Calculated properties

Crystal  Space group  Theory  Remark  Mean electron effective mass [electron masses]
Rb₂Sb₂SSe₃  P1, No. 1  LDA  -  0.37
zinc titanium nitride  I-42d, No. 122  SG4  -  0.69
Ga₂Au₂Te₃Se  C2, No. 5  HSE06  doubtful: the gap is so narrow that the bands may be inverted  0.03
rubidium hydrogen selenide  P2₁/m, No. 11  PBEsol  -  0.32
AlSc₂Y₂N₅  Immm, No. 71  r2SCAN  doubtful  0.31
Zn₃Pb₃Se₅Te  P3m1, No. 156  r2SCAN  -  0.84
Cs2KRbAg2P2  Pm  AM05  -  0.39
vacancy-ordered double perovskite cesium hexachlorotellurate  -  mBJ  -  1.00
SnGa₂I₆  R3, No. 146  SCAN+rVV10  doubtful  0.84
InKCs₂Cl₄  P2/m, No. 10  LDA  -  0.59
MnAlSn  I4mm  LDA+SOC  doubtful: the gap is so narrow that the bands may be inverted  0.94
GaInCu₂O₄  P-6m2, No. 187  PBEsol  -  0.51
Be2Zn5S5Te2  R3m  PBEsol  doubtful: the gap is so narrow that the bands may be inverted  0.17
NbRb₃Se₃Te  R3m, No. 160  PBEsol  -  1.18
MgCaSrPSb  Cmc2₁, No. 36  r2SCAN  -  0.34
CuSn2GaO4  C2/m  r2SCAN  -  0.84
Sc₂S₂Se  Immm, No. 71  TASK  -  0.57
Sc₄TeSe₅  C2, No. 5  AM05  doubtful  1.21
ZnCaPH  R-3m, No. 166  N12  -  0.42
Al₂CuAgS₄  I-42m, No. 121  r2SCAN  -  0.25
Sc2SnS4  C2/m  HSE06  -  0.39
AgCs₃O₂  Ibam, No. 72  MS0  -  0.73
SnMgNa₂Se₄  I-4, No. 82  PBEsol  -  0.24
MoSnCu₆Se₄S₄  Imm2, No. 44  r2SCAN+rVV10  -  0.16